Within harmonic transition-state theory on rev-vdW-DF2, the hfac (hexafluoroacetylacetonate) H-loss step Rh(hfac)(CO)2* → Rh(CF3C(O)CC(CF3)O)(CO)2* + H* on Rh(111) precovered with 4.5 C2H5 per nm² (1.57 nm² cell, hfac: hexafluoroacetylacetonate) (remark: this method missed its lab check on clean surfaces' barriers; the barrier may be too high, as the path starts above the reactants' lowest state; may be too fast, as any rise to the separated fragments isn't counted) is found to have a log10 of the forward rate constant in s⁻¹ at 200 °C of -2.5, a log10 of the forward rate constant in s⁻¹ at 300 °C of 0.1, a log10 of the forward rate constant in s⁻¹ at 400 °C of 1.9 and a log10(reaction probability per collision from the gas) at 300 °C, site blocking by the layer ignored of -0.1.

Within HSE06 on r2SCAN geometries, an O atom (of a hydroxyl; neighbours Zn at 2.00 Å (which has 4 O), Zn at 2.08 Å (5 O), In at 2.30 Å (6 O); H at 0.976 Å; 0.98 Å from the defect) at interstitial H (charge -1; as a hydroxyl; nearest metals Zn at 2.4 Å, Zn at 2.5 Å, In at 2.7 Å, In at 2.8 Å and In at 3.0 Å) in non-crystalline In-Zn oxide of metal composition In:Zn = 2:1 (remark: such values missed their lab check; a learned potential made the glass; metals trap two of the electrons, and in HSE06 such forms are almost never as stable as charge +1; includes a lasting rearrangement of the glass) is found to have a C_Q(¹⁷O) of -5.95 MHz and an electric field gradient asymmetry parameter of 0.46.

Within r2SCAN+rVV10, the etch step (*NH)(*O)Si(OH)2 + H2O(g) → (*NH)Si(OH)3 + *OH (H2O breaking the Si-O back bond; once the site has reacted with 1 H2O) on amorphous Si2N2O with 1.7 NH2, 3.4 OH and 3.4 NH per nm² (at the Si that starts bonded to O at 1.62, O at 1.63, O at 1.66 and N at 1.71 Å, whose 1.66 Å bond breaks, 1.18 nm² cell) (remark: one patch of a glass that a learned potential made; one site of one small amorphous model; the surface is metastable, as it has a lower form) is found to have a zero-point energy correction to the barrier relative to the adsorbed reactant of -0.07 eV, a ZPE correction to the transition-state energy relative to the separated reactants of 0.02 eV and a zero-point energy correction to the adsorption energy prior to reaction of 0.09 eV.

an O vacancy near the interface of monoclinic HfO2(001) on amorphous SiO2 (1.5 Å into the monoclinic HfO2 from interface 1, at a site bonded to 3 Hf) was studied in HSE06 (remark: one site in one model; a lower state of another sort isn't counted; this method missed its lab check), where its defect effective U parameter centered on charge state +1 equals 0.59 eV.

Within RPBE on r2SCAN geometries, Co-site Y in CoSi2 (No. 225) (rich limits from the elemental reference phases or the onset of spontaneous vacancy formation, neglecting secondary compound phases) (remark: not checked against measurements) is found to have a solution energy of Y under Co-rich conditions, relative to bulk Y of 3.73 eV and a solution energy of Y under Si-rich conditions, relative to bulk Y of 2.49 eV.

Within HISS, F on O's site in amorphous In-Ga-Zn oxide (In:Ga:Zn = 3:1:1) (mean over sites) (remark: a learned potential made the glass; not checked against measurements; a lower hop is often missed; one hop doesn't show how mobile it is) is found to have a lowest energy barrier for one F jump between sites at charge state +1 of 1.52 eV.

Mg on Al's site next to a vacancy of Al in wurtzite AlN (P63mc) (charge -1, spin 3/2, about Cs symmetry, nucleus: Al with 4 N at 1.87 to 1.89 Å, 3.74 Å from the atom with the most spin, mean of 2 alike) was studied in HSE06 (remark: the isotropic part lacks core polarization), where its smallest-magnitude principal value of the ²⁷Al hyperfine tensor equals -8.14 MHz, its aluminum-27 A-tensor principal value ranked second by magnitude equals -9.14 MHz and its principal ²⁷Al hyperfine coupling of largest magnitude equals -9.30 MHz.

Within DD-PBE0 on r2SCAN geometries, an interstitial Sr solute atom in amorphous Si:H with c_H = 10 at.% (charge state q = 0, lowest-energy site per supercell, averaged over supercells) (remark: not checked against measurements; a learned potential made the glass; the glass settled further in some cells) is found to have an incorporation energy relative to an isolated Sr atom of -3.21 eV.